* Ta (space group Im-3m), He migration by the interstitial mechanism, at the highest saddle for diffusion in three dimensions, He next to 3 Ta: r²SCAN Bader charge of He -0.22 e, Bader volume of He 3.9 Å³